Computed values

Compound; Symmetry; System; Method; Remark; Result
Ta2O5 (tantalum(V) oxide); Cmmm; (010) surface plane, 13.0-Å-thick slab; DFT (PBEsol); -; γ_surf 0.75 J m-2
stishovite (silicon dioxide); P42/mnm; B on the Si site (BSi), sublattice concentration 1/8; r2SCAN meta-GGA; -; "lattice constant a 4.230 Å; cell length c 2.650 Å; average distance from the dopant site to its 6 nearest neighbors 1.920 Å; relative change in mean atomic volume 1.361 %"
MoReS3Se; Pm; 2D form, 2 ML; r²SCAN+D3(BJ); doubtful; E_vac − EF 4.28 eV
ordered Bi4Te2.5Se0.5; P2/m; -; GFN1-xTB (tight binding); -; average volume per atom 30.7 Å3/atom